Calculated properties

antifluorite dilithium telluride (Fm-3m) by r2SCAN → ε<sub>s</sub> 8.1
Ga<sub>2</sub>AlIn<sub>2</sub>Sb<sub>5</sub> (R3m) by r2SCAN → unit-cell parameter a 4.461 Å, c-axis lattice parameter 54.78 Å, mass density 5.302 g/cm3, ⟨d<sub>NN</sub>⟩ 2.704 Å
Ti<sub>5</sub>Ga (Cmmm), uniaxially strained by +1% along [001] by PBEsol (remark: without LO-TO splitting) → maximum zone-center phonon frequency (no LO-TO splitting) 257 cm^-1
HfZr<sub>2</sub>CN<sub>2</sub> (Imm2) by PET-OMAD-S (machine-learned potential) (remark: without LO-TO splitting) → maximum zone-center phonon frequency (no LO-TO splitting) 606 cm^-1
ditantalum silicide (P6<sub>3</sub>/mmc) by r2SCAN → cell volume per atom 16.1 Å³ per atom
HfTiIn (P4/nmm) by r2SCAN (remark: without LO-TO splitting) → maximum zone-center phonon frequency (no LO-TO splitting) 196 cm^-1
wurtzite gallium monoarsenide (P6<sub>3</sub>mc) by LDA → lowest q = 0 optical phonon frequency ν<sub>opt</sub> (minus sign if imaginary) 55.08 cm^-1
CaAuAg (Imma) by rev-vdW-DF2 → density of states N(E) averaged over approximately E<sub>F</sub> ± 0.2 eV 0.609 states/eV per atom
rhombohedral Sb2Te3 (R-3m), +0.8% uniaxial strain along [1-100] by rVV10 → lowest q = 0 optical phonon frequency ν<sub>opt</sub> (minus sign if imaginary) 45.46 cm^-1
Nd<sub>2</sub>AuZnSi<sub>2</sub> (P-6m2), under 6 GPa by PBEsol → net spin moment 1.18 Bohr magnetons per atom
Fe<sub>6</sub>GaGe (P4/mmm) by r²SCAN+rVV10 → density of states N(E) averaged over approximately E<sub>F</sub> ± 0.2 eV 0.431 states/eV per atom, spin polarization around the Fermi energy 13.78 %, largest single-site spin moment (m<sub>max</sub>) 2.643 Bohr magnetons
WMnNiAl (F-43m), +4.5% shear deformation between [001] and [110] by r2SCAN → ⟨d<sub>NN</sub>⟩ 2.468 Å, shortest center-to-vertex distance in the Ni coordination polyhedron 2.464 Å, maximum distance from Ni to its first-shell neighbors 2.618 Å